Calculated properties

| Compound | Symmetry | System | Method | Remark | Formation energy E_f [eV] |
|---|---|---|---|---|---|
| TaMoS4 (tantalum molybdenum sulfide) | No. 1 | neutral tantalum vacancy (V_Ta), 36-atom supercell, referenced to the pure elements | rVV10 | - | 6.33 |
| La-Ta-Ru compound LaTa2Ru3 | No. 123 | neutral ruthenium interstitial (Ru_i), 24-atom supercell, referenced to the pure elements | rev-vdW-DF2 | doubtful: it includes the strain energy of another functional's geometry | 4.33 |
| NaCr5Se8 (sodium chromium selenide) | No. 12 | neutral selenium interstitial (Se_i), 28-atom supercell, referenced to the pure elements | r2SCAN+rVV10 | doubtful: it includes the strain energy of another functional's geometry | 1.17 |
| AgAlSe2 (silver aluminum selenide) | No. 166 | neutral selenium-on-aluminum antisite (Se_Al), 28-atom supercell, referenced to the pure elements | PBEsol | - | 3.29 |
| Sc4ZrAg3 | P4/mmm | neutral Ag vacancy (14-fold site), 32-atom cell, from the pure elements | PET-OMat-S (machine-learned potential) | - | 1.48 |
| SnGe2Si3N8 | No. 160 | neutral germanium-on-silicon antisite (Ge_Si), 28-atom supercell, referenced to the pure elements | PET-OMAD-S+D3(BJ) (machine-learned potential) | - | 2.58 |
| Pt-Cu compound Pt5Cu3 | No. 166 | neutral platinum vacancy (V_Pt) (site 1 of 3), 32-atom simulation cell, Cu-rich chemical potentials | PBEsol | doubtful | 1.46 |
| TiNi3Si4 (titanium nickel silicide) | No. 6 | neutral silicon vacancy (V_Si) (site 2 of 4), 32-atom supercell, referenced to the pure elements | PET-OMat-S (machine-learned potential) | - | 0.56 |
| La-Ru-Zn compound La5Ru2Zn | No. 69 | neutral zinc vacancy (V_Zn), 32-atom supercell, referenced to the pure elements | HSE06 | doubtful: it includes the strain energy of another functional's geometry | 0.93 |
| Y-Au-Al compound YAu2Al2 | No. 139 | neutral yttrium vacancy (V_Y), 25-atom supercell, referenced to the pure elements | HSE06 | doubtful: it includes the strain energy of another functional's geometry | 4.09 |
| La2AlSi | Pmc21 | neutral La vacancy (15-fold site), 32-atom cell, from the pure elements | LDA | doubtful: it includes the strain energy of another functional's geometry | 3.21 |
| Ni6In2C | Fm-3m | neutral C interstitial, 36-atom cell, from the pure elements | r2SCAN | - | 0.85 |
| IrRh5S8 | I-4m2 | neutral C interstitial, 28-atom cell, from the pure elements | r2SCAN | doubtful | 2.63 |
| W3MoS3Se5 | No. 156 | neutral selenium vacancy (V_Se) (site 5 of 5), 36-atom supercell, referenced to the pure elements | optB88-vdW | doubtful: it includes the strain energy of another functional's geometry | 2.52 |
| Ge11Si | No. 6 | neutral germanium vacancy (V_Ge) (site 3 of 11), 48-atom simulation cell, Si-rich chemical potentials | PBEsol | doubtful | 2.23 |
| Sc5Sb4Se | No. 71 | neutral antimony interstitial (Sb_i), 30-atom supercell, referenced to the pure elements | HSE06 | doubtful: it includes the strain energy of another functional's geometry | 3.06 |
| In3Al5PAs7 | Pm | neutral In vacancy (site 2 of 3), 32-atom cell, from the pure elements | LDA | doubtful: it includes the strain energy of another functional's geometry | 3.65 |
| CaLa6Te8 (calcium lanthanum telluride) | No. 139 | neutral calcium interstitial (Ca_i), 30-atom supercell, referenced to the pure elements | r2SCAN | doubtful | -1.34 |
| La-In-Al compound La5InAl4 | No. 123 | neutral aluminum vacancy (V_Al) (site 2 of 2), 40-atom supercell, referenced to the pure elements | r2SCAN | - | 0.99 |
| Ti2Fe3Sb2 (titanium iron antimonide) | No. 160 | neutral interstitial hydrogen (H_i), 28-atom supercell, referenced to the pure elements | PBEsol | doubtful | 0.62 |
| MgCd6Se3Te4 | No. 160 | neutral tellurium vacancy (V_Te) (site 2 of 4), 42-atom supercell, referenced to the pure elements | HSE06 | - | 2.84 |
| Ba-Pt-In compound BaPtIn3 | No. 129 | neutral platinum vacancy (V_Pt), 30-atom supercell, referenced to the pure elements | HSE06 | doubtful: it includes the strain energy of another functional's geometry | 1.94 |
| HfZrCS | P-3m1 | neutral C interstitial, 32-atom cell, from the pure elements | HSE06 | doubtful: it includes the strain energy of another functional's geometry | 3.02 |
| Pd6AgSb (palladium silver antimonide) | No. 123 | neutral interstitial oxygen (O_i), 32-atom supercell, referenced to the pure elements | PBEsol | - | 0.71 |